First-principles data

## glassy InGaZnO$_{4}$, Ga atom (bonded to 5 O; to 4 O without the defect; 3.13 Å from the defect) at interstitial H (charge +1; as a hydroxyl; nearest metals Ga at 2.4 Å, Ga at 2.5 Å, Zn at 2.7 Å, Ga at 3.0 Å and Ga at 3.1 Å)
LAK on r2SCAN geometries results
remark: such values missed their lab check; a learned potential made the glass
⁷¹Ga quadrupolar coupling constant C_Q: 8.7 MHz

## amorphous multicomponent oxide with In, Ga and Zn cations in a mole ratio of 4:2:3, Ga atom (bonded to 4 O; 3.03 Å from the defect) at an O vacancy holding one H (charge +1; as H on metal; the missing O was bonded to 1 In, 1 Ga and 2 Zn; nearest metals Zn at 1.9 Å, Zn at 2.0 Å, Ga at 2.9 Å, Ga at 3.0 Å and In at 3.7 Å)
LAK on r2SCAN geometries results
remark: such values missed their lab check; a learned potential made the glass; includes a lasting rearrangement of the glass
⁷¹Ga quadrupolar coupling constant C_Q: 16.5 MHz

## amorphous In-Ga-O with In:Ga = 1:1, Ga atom (bonded to 5 O; 2.75 Å from the defect) at an O vacancy holding two H (charge +2; as one H on metal and a hydroxyl; the missing O was bonded to 1 In and 2 Ga; nearest metals Ga at 1.6 Å, In at 2.1 Å, Ga at 2.7 Å, Ga at 3.0 Å and In at 3.2 Å)
r²SCAN results
remark: such values missed their lab check; a learned potential made the glass
⁷¹Ga quadrupolar coupling constant C_Q: 20.7 MHz
asymmetry parameter of the nuclear quadrupole interaction: 0.73

## amorphous multicomponent oxide with In, Ga and Zn cations in a mole ratio of 1:1:2, Ga atom (bonded to 4 O; 2.87 Å from the defect) at an O vacancy holding one H (charge -1; as H on metal; the missing O was bonded to 1 In, 1 Ga and 2 Zn; nearest metals Zn at 1.9 Å, Zn at 1.9 Å, In at 2.5 Å, Ga at 2.9 Å and In at 3.4 Å)
LAK on r2SCAN geometries results
remark: such values missed their lab check; a learned potential made the glass; it may ionize in a larger cell; metals trap two of the electrons, and in HSE06 such forms are almost never as stable as charge +1; includes a lasting rearrangement of the glass
⁷¹Ga quadrupolar coupling constant C_Q: 32.6 MHz

## amorphous In-Ga-O with In:Ga = 1:2, Ga atom (bonded to 4 O; 2.94 Å from the defect) at interstitial H (charge -1; as a hydroxyl; nearest metals Ga at 2.4 Å, In at 2.5 Å, In at 2.8 Å, Ga at 2.9 Å and Ga at 3.0 Å)
r²SCAN results
remark: such values missed their lab check; a learned potential made the glass; it may ionize in a larger cell; metals trap two of the electrons, and in HSE06 such forms are almost never as stable as charge +1
⁷¹Ga quadrupolar coupling constant C_Q: 10.4 MHz
asymmetry parameter of the nuclear quadrupole interaction: 0.16

## amorphous In-Ga-O with In:Ga = 3:1, Ga atom (bonded to 4 O at 1.81 to 1.88 Å), defect-free, quenched sample 3
HSE06 on r2SCAN geometries results
remark: such values missed their lab check; a learned potential made the glass
⁷¹Ga quadrupolar coupling constant C_Q: 20.7 MHz

## glassy Ga$_{2}$O$_{3}$, Ga atom (bonded to 5 O at 1.84 to 2.11 Å), defect-free, quenched sample 3
r2SCAN with semicore states results
remark: such values missed their lab check; a learned potential made the glass
⁷¹Ga quadrupolar coupling constant C_Q: -14.5 MHz

## amorphous In-Ga-Zn oxide (In:Ga:Zn = 1:3:2), Ga atom (bonded to 5 O; 3.11 Å from the defect) at an O vacancy holding one H (charge +1; as H on metal; the missing O was bonded to 3 Ga; nearest metals Ga at 1.7 Å, Ga at 1.9 Å, Ga at 2.0 Å, Zn at 3.5 Å and Zn at 3.5 Å)
r²SCAN results
remark: such values missed their lab check; a learned potential made the glass
⁷¹Ga quadrupolar coupling constant C_Q: 31.4 MHz
asymmetry parameter of the nuclear quadrupole interaction: 0.25

## amorphous In-Ga oxide (In:Ga = 1:5), Ga atom (bonded to 4 O at 1.83 to 1.86 Å) (the highest in coupling of 3 such), defect-free, quenched sample 2
r²SCAN results
remark: such values missed their lab check; a learned potential made the glass
⁷¹Ga quadrupolar coupling constant C_Q: 21.5 MHz
asymmetry parameter of the nuclear quadrupole interaction: 0.26

## amorphous Ga-Zn-O with Ga:Zn = 2:1, Ga atom (bonded to 5 O at 1.87 to 2.19 Å), defect-free, quenched sample 1
r2SCAN with semicore states results
remark: such values missed their lab check; a learned potential made the glass
⁷¹Ga quadrupolar coupling constant C_Q: 8.7 MHz

## amorphous In-Ga-Zn oxide (In:Ga:Zn = 1:2:1), Ga atom (bonded to 4 O; 3.87 Å from the defect) at an O vacancy (charge +2; the missing O was bonded to 3 Ga; nearest metals Ga at 2.5 Å, Ga at 2.7 Å, Ga at 3.3 Å, Zn at 3.3 Å and Zn at 3.4 Å)
r²SCAN results
remark: such values missed their lab check; a learned potential made the glass; includes a lasting rearrangement of the glass
⁷¹Ga quadrupolar coupling constant C_Q: 13.2 MHz
asymmetry parameter of the nuclear quadrupole interaction: 0.54

## amorphous multicomponent oxide with In, Ga and Zn cations in a mole ratio of 3:1:2, Ga atom (bonded to 4 O; 3.42 Å from the defect) at an O vacancy holding two H (charge +2; as one H on metal and a hydroxyl; the missing O was bonded to 4 In; nearest metals In at 2.0 Å, In at 2.2 Å, In at 2.3 Å, In at 2.5 Å and Ga at 3.5 Å)
LAK on r2SCAN geometries results
remark: such values missed their lab check; a learned potential made the glass; includes a lasting rearrangement of the glass
⁷¹Ga quadrupolar coupling constant C_Q: 26.2 MHz